Computed values

- SiO2 on Si(001) (model 2), Si dangling bond (backed by three Si, a model of the Pb1 centre) near the interface, 1.1 Å into the Si from interface 2, total charge 0, reaction: Si• + HF → Si-F + H: RPBE (remark: one path at one site in one model; the released atom ends up bonded, not free; an end point may not be fully relaxed; the products have a lower arrangement; not checked against measurements) EFS − E(DB⁰) − E(HF, gas) 0.22 eV